## Ti3Mo2Pt (space group P4/mmm), at 2 GPa
HSE06 results
DOS within ~0.2 eV of E_F: 0.808 states/eV per atom